Calculated properties

La2ZrScGe2 in Immm | vdW-DF2 | calculated bandgap: 0.00 eV
monoclinic Ba8Cu3Au in C2/m | HSEsol+SOC | calculated bandgap: 0.00 eV
monoclinic Ca2PbWO6 in C2/m | GW (G0W0@PBE) | calculated bandgap: 2.76 eV
monoclinic ordered Zr0.5Ti0.5Te2 in C2/m, at 3 GPa | HSE06+D3(BJ) | calculated bandgap: 0.00 eV
Al2Se5 in I4/m, -2% uniaxial strain along [100] | GW (G0W0@HSE06) | calculated bandgap: 2.73 eV
cubic MoN2 in Fd-3m | r2SCAN | calculated bandgap: 0.40 eV
SiPtO4 in I41md | HSE06 | calculated bandgap: 3.13 eV
CsNaS in R-3m | DSH | calculated bandgap: 4.27 eV